Computed values

[HSE06 ΔSCF on r2SCAN geometries] alpha-quartz SiO2 [P3221], Al on Si's site next to S on O's site, charge +1, atom: Al with 4 O at 1.68 to 1.96 Å, part of the defect (remark: such values missed their lab check, which had only other elements): Al 2p binding energy minus that of aluminum substituting for silicon in charge state -1 = 3.86 eV